We ran sX-LDA on triclinic Co3IrSb4P4 (P1) (remark: doubtful: it includes the strain energy of another functional's geometry) and found that its energy of mixing from IrSbP and CoSbP in the P21/c structure is 16.70 meV/atom.